Simulation summary

formula & space group & case & functional & mean outward shift of the defect site's first shell of neighbours [Å] & largest shift of a host atom [Å] \\
\hline
SrRh$_{6}$Sn$_{3}$As & P-6m2 & neutral vacant tin site (Va$_\text{Sn}$), 33-atom host supercell & r²SCAN & 0.032 & 0.286 \\
ScIn$_{2}$N$_{3}$ & Immm & neutral vacant indium site (Va$_\text{In}$), 30-atom host supercell & r²SCAN & 0.140 & 0.150 \\